tetragonal Au₂InGaTe₄ (#82) / r²SCAN / maximum directional lattice thermal conductivity at 300 K from the Boltzmann transport equation with r2SCAN: 2.90 W/(m K)
tetragonal AgAuGaAlTe₄ (#82), temperature: 300 / r²SCAN+rVV10 / maximum directional lattice thermal conductivity at 300 K from the Boltzmann transport equation with r2SCAN: 0.49 W/(m K) / directionally averaged lattice thermal conductivity κ_l at 300 K for a monoisotopic composition (Peierls–Boltzmann equation, r2SCAN): 0.46 W/(m K) / relative weight of four-phonon processes in the scattering of heat-conducting phonons at 300 K (r2SCAN Boltzmann transport): 35.2 % / thermal-conductivity-weighted median phonon mean free path at 300 K from r2SCAN BTE calculations: 5.9 nm / κ_L along a at 300 K (BTE, r2SCAN): 0.49 W/(m K) / lattice thermal cond. κ_latt ∥ b (T = 300 K, r2SCAN, Boltzmann eq.): 0.49 W/(m K)